At the rev-vdW-DF2 level, rhombohedral GeSb2Se2Te2 in No. 160 shows an E_form of 0.0 eV/atom.
According to GGA-PBE, a sheet of ScGaS3 in P3m1 (1 layer) (remark: doubtful) has an ionization potential (IP) of 7.0 eV.